crystal; space group; system; method; volume [Å³ per atom]
Cs2SrCdCl6; Fm-3m; -1.6% biaxial strain in the (110) plane; PBEsol; 30.9
Al₂Cl₂IBr₃; P1, #1; -; MACE-MPA-0+D3(BJ) (machine-learned potential); 27.7
TiTaNb₆; Amm2, #38; -; SG4; 17.4
Hf₂OS; P6₃/mmc, #194; -; PBEsol; 13.9
Al₂PBi; I4̄2d, #122; -; PBEsol; 25.4
CoGe₄; Ccce, #68; -; HSE06; 15.9
Ir₂RhZn; Pmm2, #25; -; PET-OMat-S (machine-learned potential); 14.3
In₄BiSb₃S₄; P1, #1; -; PET-OMat-S+D3(BJ) (machine-learned potential); 28.2